Ta₂NbSi₆ (C222), neutral silicon antisite on the tantalum site, 36-atom supercell | AM05 | N(E) within ~0.4 eV of EF: 0.319 states/eV per atom
Hf3Zr3Al2N2 (Amm2) | PBE | N(E) within ~0.4 eV of EF: 0.539 states/eV per atom
Hf2Zr3N5 (C2/m) | r2SCAN+SOC | N(E) within ~0.4 eV of EF: 0.317 states/eV per atom
platinum (I4/mmm), neutral interstitial carbon, biaxially strained by -1% in the (001) plane, cell of 27 atoms | PBE (remark: doubtful) | N(E) within ~0.4 eV of EF: 1.364 states/eV per atom
copper gallium telluride (R3m), magnesium atom occupying a copper lattice site, 1 out of 7 | PBE | N(E) within ~0.4 eV of EF: 0.209 states/eV per atom
SiGeS₂Se₂, antimony atom occupying a germanium lattice site in a sheet, dopant: Sb, 25% | PBEsol | N(E) within ~0.4 eV of EF: 0.146 states/eV per atom
Hf₂Sn₂S₅Se₂Te (P1) | PBE | N(E) within ~0.4 eV of EF: 0.175 states/eV per atom | energy of mixing ΔE_mix (reference states: Sn₄S₅Se₂Te and Hf₄S₅Se₂Te, both in space group Cm): 38.45 meV atom⁻¹
SnSiC₂ (Imm2) | r²SCAN | N(E) within ~0.4 eV of EF: 0.240 states/eV per atom
MgPbCSe (R3m), neutral C-on-Se antisite, 28-atom cell | PBEsol | N(E) within ~0.4 eV of EF: 0.376 states/eV per atom
ZrVAl₆ (P4/mmm), neutral aluminum antisite on the vanadium site, 32-atom supercell | PBE+rVV10L | N(E) within ~0.4 eV of EF: 0.503 states/eV per atom | spin polarisation near the Fermi level: 15.84 % | net spin magnetic moment per cell: 3.663 Bohr magnetons | highest spin magnetic moment among all atomic sites: 1.222 Bohr magnetons
TaNbC2 (R-3m), W substituting for Nb, 1 in 7 | PBEsol | N(E) within ~0.4 eV of EF: 0.345 states/eV per atom
FeGa (Pm3̄m), silicon atom occupying a gallium lattice site, 1 out of 16 | PBEsol | N(E) within ~0.4 eV of EF: 1.099 states/eV per atom | spin polarisation near the Fermi level: -33.71 % | net spin magnetic moment per cell: 8.036 Bohr magnetons | highest spin magnetic moment among all atomic sites: 1.122 Bohr magnetons
BaFe₂Al₉ (P6/mmm), neutral iron-site vacancy, 24-atom supercell | PBEsol | N(E) within ~0.4 eV of EF: 0.416 states/eV per atom
Zr₄Mo₄S₁₅Br (P3m1) | PBE+D3(BJ) (remark: doubtful) | N(E) within ~0.4 eV of EF: 0.267 states/eV per atom
C14 HfAl₂, neutral hafnium antisite on the aluminum site (site 1 of 2), 36-atom supercell | PBEsol | N(E) within ~0.4 eV of EF: 0.485 states/eV per atom
SnSi2Ge3 (P3m1) | PBEsol | N(E) within ~0.4 eV of EF: 0.091 states/eV per atom
Nb2SSe3 (P3m1) | PBE+D3(BJ) (remark: doubtful) | N(E) within ~0.4 eV of EF: 0.696 states/eV per atom
silver (R3̄m), substitutional gold dopant (site 1 of 2), dopant: Au, 8.33% | r²SCAN | N(E) within ~0.4 eV of EF: 0.268 states/eV per atom
MoVS₄ (P6̄m2), phosphorus atom occupying a sulfur lattice site (next to 3 Mo), 1 out of 16 | PBE+D3(BJ) | N(E) within ~0.4 eV of EF: 0.411 states/eV per atom | spin polarisation near the Fermi level: -19.90 % | net spin magnetic moment per cell: 3.01 Bohr magnetons | highest spin magnetic moment among all atomic sites: 0.634 Bohr magnetons
Cr₃Ga (Pm3̄n), mercury atom occupying a gallium lattice site, dopant: Hg, 25% | optB88-vdW | N(E) within ~0.4 eV of EF: 0.793 states/eV per atom
NbMo3N4 (P-6m2) | RPBE | N(E) within ~0.4 eV of EF: 0.353 states/eV per atom
PbZrSe₃ (Cm) | LDA (remark: doubtful: the average over energy may be far from the value at the Fermi level itself, and can even change the other way) | N(E) within ~0.4 eV of EF: 0.237 states/eV per atom
In₂GaSb₃ (P3m1), cadmium atom occupying an indium lattice site (site 1 of 2), 1 out of 8 | PBE (remark: doubtful: the cell isn't fully relaxed) | N(E) within ~0.4 eV of EF: 0.167 states/eV per atom
Ag₁₂In₂GaSn (I4/mmm) | PBEsol | N(E) within ~0.4 eV of EF: 0.300 states/eV per atom | energy of mixing ΔE_mix (reference states: Ag₆InSn and Ag₆InGa, both in space group P4/mmm): 3.671 meV atom⁻¹
W2SeTe3 (Pm), Nb substituting for W (site 2 of 4), 6.25% Nb | r2SCAN+D3(BJ) | N(E) within ~0.4 eV of EF: 0.243 states/eV per atom
PtNi3Al4 (P4/mmm) | revPBE | N(E) within ~0.4 eV of EF: 0.416 states/eV per atom
TaNbN2 (P-6), W substituting for Ta (3-fold site), 11.1% W | PBEsol | N(E) within ~0.4 eV of EF: 0.163 states/eV per atom
VSn₂ (Fddd) | AM05 | N(E) within ~0.4 eV of EF: 0.714 states/eV per atom
Pb₃C₂Ge (P3m1) | PBEsol+D3(BJ) | N(E) within ~0.4 eV of EF: 0.256 states/eV per atom
CoNi4Al2Si3 (Amm2), Ag substituting for Ni (next to 2 Al, 6 Ni and 6 Si), 12.5% Ag | PBEsol | N(E) within ~0.4 eV of EF: 0.393 states/eV per atom
HfTiS₂Se₂ (P2/m) | PBE+D3(BJ) (remark: doubtful) | N(E) within ~0.4 eV of EF: 0.184 states/eV per atom
Ta2NbAlCN3 (Pmm2) | PBE | N(E) within ~0.4 eV of EF: 0.297 states/eV per atom